Q: What does HSE06-D3(BJ)//r2SCAN+rVV10 give for the reaction O-H* + MoO2Br2 → O-MoO2Br* + HBr at a full inhibitor layer of bis(dimethylamino)dimethylsilane (bound by SiMe2(NMe2)2 + H* → SiC4H12N* + C2H7N; 2.1 per nm²) on amorphous SiO$_{2}$ surface bearing 4.1 OH groups per nm² (1.45 nm² cell) (remark: not checked against measurements; an unconfirmed saddle; one patch of a glass that a learned potential made; the slab has a lower form)?
A: The transition-state energy (relative to the separated reactants) is 0.01 eV, the activation barrier (from the adsorbed state) is 0.82 eV and the shift of the transition-state energy by the inhibitor (inhibited less uninhibited surface, each at its best site) is 0.06 eV.